Simulation summary

L12 Cu3Au (Pm-3m), r2SCAN structure by r2SCAN+SOC + Boltzmann transport with a constant mean free path (remark: not checked against measurements) → orbital contribution to the transverse MR ratio (3-axis avg., B·λ = 100 T·nm) 2.1 %, orbital contribution to the transverse MR ratio (3-axis avg., B·λ = 1000 T·nm) 43 %, three-axis-averaged longitudinal orbital magnetoresistance at Bλ = 100 T·nm 0.43 %, three-axis-averaged longitudinal orbital magnetoresistance at Bλ = 1000 T·nm 8.7 %
rock-salt ScSe (Fm-3m), r2SCAN structure by LAK + Boltzmann transport with a constant mean free path (remark: not checked against measurements; the lattice has imaginary phonons at 295 K in one or more functionals) → orbital contribution to the transverse MR ratio (3-axis avg., B·λ = 100 T·nm) 0.68 %, orbital contribution to the transverse MR ratio (3-axis avg., B·λ = 1000 T·nm) 12 %, three-axis-averaged longitudinal orbital magnetoresistance at Bλ = 100 T·nm 0.43 %, three-axis-averaged longitudinal orbital magnetoresistance at Bλ = 1000 T·nm 3.4 %
tetragonal PdO (P42/mmc), r2SCAN structure by PBEsol + Boltzmann transport with a constant mean free path (remark: not checked against measurements; it has a gap, or nearly one, in some functional, so may be no metal) → orbital contribution to the transverse MR ratio (3-axis avg., B·λ = 100 T·nm) 3.4 %, orbital contribution to the transverse MR ratio (3-axis avg., B·λ = 1000 T·nm) 98 %, three-axis-averaged longitudinal orbital magnetoresistance at Bλ = 100 T·nm 1.3 %, three-axis-averaged longitudinal orbital magnetoresistance at Bλ = 1000 T·nm 21 %
LaNiIn4 (Cmcm), r2SCAN structure, axes a < c < b by PBEsol + Boltzmann transport with a constant mean free path (remark: not checked against measurements) → orbital contribution to the transverse MR ratio (3-axis avg., B·λ = 100 T·nm) 3.3 %, orbital contribution to the transverse MR ratio (3-axis avg., B·λ = 1000 T·nm) 66 %, three-axis-averaged longitudinal orbital magnetoresistance at Bλ = 100 T·nm 1.6 %, three-axis-averaged longitudinal orbital magnetoresistance at Bλ = 1000 T·nm 22 %
SrNi2Ge2 (I4/mmm), r2SCAN structure by r2SCAN + Boltzmann transport with a constant mean free path (remark: not checked against measurements) → orbital contribution to the transverse MR ratio (3-axis avg., B·λ = 100 T·nm) 1.3 %, orbital contribution to the transverse MR ratio (3-axis avg., B·λ = 1000 T·nm) 32 %, three-axis-averaged longitudinal orbital magnetoresistance at Bλ = 100 T·nm 0.78 %, three-axis-averaged longitudinal orbital magnetoresistance at Bλ = 1000 T·nm 14 %
Hf3Sb (I-4), r²SCAN geometry by r2SCAN + Boltzmann transport with a constant mean free path (remark: not checked against measurements) → orbital contribution to the transverse MR ratio (3-axis avg., B·λ = 100 T·nm) 2.5 %, orbital contribution to the transverse MR ratio (3-axis avg., B·λ = 1000 T·nm) 64 %, three-axis-averaged longitudinal orbital magnetoresistance at Bλ = 100 T·nm 1.1 %, three-axis-averaged longitudinal orbital magnetoresistance at Bλ = 1000 T·nm 21 %
LiHg3 (P63/mmc), r2SCAN structure by PBEsol + Boltzmann transport with a constant mean free path (remark: not checked against measurements) → orbital contribution to the transverse MR ratio (3-axis avg., B·λ = 100 T·nm) 2.7 %, orbital contribution to the transverse MR ratio (3-axis avg., B·λ = 1000 T·nm) 57 %, three-axis-averaged longitudinal orbital magnetoresistance at Bλ = 100 T·nm 1.1 %, three-axis-averaged longitudinal orbital magnetoresistance at Bλ = 1000 T·nm 19 %
SrRh2Ge2 (I4/mmm), r²SCAN geometry by HSE06 + Boltzmann transport with a constant mean free path (remark: not checked against measurements) → orbital contribution to the transverse MR ratio (3-axis avg., B·λ = 100 T·nm) 0.38 %, orbital contribution to the transverse MR ratio (3-axis avg., B·λ = 1000 T·nm) 13 %, three-axis-averaged longitudinal orbital magnetoresistance at Bλ = 100 T·nm 0.11 %, three-axis-averaged longitudinal orbital magnetoresistance at Bλ = 1000 T·nm 3.6 %
YCu2Si2 (I4/mmm), r²SCAN geometry by r2SCAN + Boltzmann transport with a constant mean free path (remark: not checked against measurements) → orbital contribution to the transverse MR ratio (3-axis avg., B·λ = 100 T·nm) 0.73 %, orbital contribution to the transverse MR ratio (3-axis avg., B·λ = 1000 T·nm) 23 %, three-axis-averaged longitudinal orbital magnetoresistance at Bλ = 100 T·nm 0.58 %, three-axis-averaged longitudinal orbital magnetoresistance at Bλ = 1000 T·nm 20 %
Al4Ca (I4/mmm), r²SCAN geometry by LAK + Boltzmann transport with a constant mean free path (remark: not checked against measurements) → orbital contribution to the transverse MR ratio (3-axis avg., B·λ = 100 T·nm) 4.0 %, orbital contribution to the transverse MR ratio (3-axis avg., B·λ = 1000 T·nm) 86 %, three-axis-averaged longitudinal orbital magnetoresistance at Bλ = 100 T·nm 2.2 %, three-axis-averaged longitudinal orbital magnetoresistance at Bλ = 1000 T·nm 29 %
Chevrel-phase Mo3Se4, r²SCAN geometry by LAK + Boltzmann transport with a constant mean free path (remark: not checked against measurements) → orbital contribution to the transverse MR ratio (3-axis avg., B·λ = 100 T·nm) 4.9 %, orbital contribution to the transverse MR ratio (3-axis avg., B·λ = 1000 T·nm) 120 %, three-axis-averaged longitudinal orbital magnetoresistance at Bλ = 100 T·nm 3.2 %, three-axis-averaged longitudinal orbital magnetoresistance at Bλ = 1000 T·nm 56 %
SrPdIn2 (Cmcm), r2SCAN cell and atomic positions, with b > c > a by r2SCAN+SOC + Boltzmann transport with a constant mean free path (remark: not checked against measurements) → orbital contribution to the transverse MR ratio (3-axis avg., B·λ = 100 T·nm) 3.3 %, orbital contribution to the transverse MR ratio (3-axis avg., B·λ = 1000 T·nm) 69 %, three-axis-averaged longitudinal orbital magnetoresistance at Bλ = 100 T·nm 0.79 %, three-axis-averaged longitudinal orbital magnetoresistance at Bλ = 1000 T·nm 14 %